{"compound": "model of the native oxide film on cobalt, wurtzite CoO(0001) with bridging OH at a surface density of 5.7 nm⁻²", "system": "tetrakis(dimethylamido)hafnium adsorbed on a full inhibitor layer of butylphosphonic acid (bound by BuPO3H2 → PC4H10O3* + H*; 2.8 per nm²), less one molecule per cell,, 1.40 nm² cell", "method": "transition-state theory on optB88-vdW//r2SCAN+rVV10", "remark": "not checked against measurements; this method nearly closes the oxide's gap; with estimated vibrations", "activation energy of non-dissociative desorption at 250 °C (Arrhenius) [eV]": 1.49, "decadic logarithm of the molecular desorption rate constant in s⁻¹ at 150 °C": 4.5, "decadic logarithm of the molecular desorption rate constant in s⁻¹ at 250 °C": 8.0, "decadic logarithm of the molecular desorption rate constant in s⁻¹ at 350 °C": 10.2}
{"compound": "amorphous HfO2 with 6.7×10¹⁴ OH/cm²", "system": "Hf(NO3)4 adsorbed on a full inhibitor layer of butanethiol (bound by BuSH + OH* → C4H9S* + H2O; 3.3 per nm²), less one molecule per cell,, 1.19 nm² cell", "method": "transition-state theory on optB88-vdW//r2SCAN+rVV10", "remark": "not checked against measurements; one patch of a glass that a learned potential made; with estimated vibrations", "activation energy of non-dissociative desorption at 250 °C (Arrhenius) [eV]": 1.72, "decadic logarithm of the molecular desorption rate constant in s⁻¹ at 150 °C": -1.1, "decadic logarithm of the molecular desorption rate constant in s⁻¹ at 250 °C": 2.8, "decadic logarithm of the molecular desorption rate constant in s⁻¹ at 350 °C": 5.5}